We ran DFT-r2SCAN on Zr5BSb3 [P6_3/mcm] and found that its interband ε2 (3 eV) is 14 and its interband ε2 (5 eV) is 12.
We ran DFT-r2SCAN on Ni2LaSi [R-3m] and found that its interband ε2 (3 eV) is 10 and its interband ε2 (5 eV) is 6.5.
When Th7Pb [Fm-3m] is calculated with DFT-r2SCAN, the interband ε2 (0.5 eV) is 229, the interband ε2 (0.75 eV) is 116, the interband ε2 (1 eV) is 65, the interband ε2 (1.25 eV) is 55, the interband ε2 (1.5 eV) is 39 and the interband ε2 (2 eV) is 29.
When LiFeP [P4/nmm] is calculated with DFT-r2SCAN, the interband ε2 (3 eV) is 9.8 and the interband ε2 (5 eV) is 6.9.
When Zn3Ag5Ba2 [P-4m2] is calculated with DFT-r2SCAN, the interband ε2 (3 eV) is 5.1 and the interband ε2 (5 eV) is 4.2.
When In4Pd4Ba [I4/m] is calculated with DFT-r2SCAN, the interband ε2 (0.5 eV) is 67, the interband ε2 (0.75 eV) is 44, the interband ε2 (1 eV) is 22, the interband ε2 (1.25 eV) is 12, the interband ε2 (1.5 eV) is 11 and the interband ε2 (2 eV) is 7.9.
When GaPdIrZr [I-4m2] is calculated with DFT-r2SCAN, the interband ε2 (0.5 eV) is 43, the interband ε2 (0.75 eV) is 35, the interband ε2 (1 eV) is 28, the interband ε2 (1.25 eV) is 29, the interband ε2 (1.5 eV) is 31 and the interband ε2 (2 eV) is 28.
When Ti2PdAl3 [P63/mmc] is calculated with DFT-r2SCAN, the interband ε2 (3 eV) is 11 and the interband ε2 (5 eV) is 13.
We ran DFT-r2SCAN on Ti5Al2N3 [R-3m] and found that its interband ε2 (3 eV) is 12 and its interband ε2 (5 eV) is 12.
We ran DFT-r2SCAN on In3Ir2 [Immm] and found that its interband ε2 (3 eV) is 8.2 and its interband ε2 (5 eV) is 15.
When Cu2AgTeSe4 [I-42m] is calculated with r²SCAN+rVV10, the interband ε2 (3 eV) is 6.1 and the interband ε2 (5 eV) is 6.0.
When AgLa5Te4 [Immm] is calculated with r²SCAN+rVV10, the interband ε2 (0.5 eV) is 51, the interband ε2 (0.75 eV) is 41, the interband ε2 (1 eV) is 23, the interband ε2 (1.25 eV) is 12, the interband ε2 (1.5 eV) is 6.5 and the interband ε2 (2 eV) is 3.9.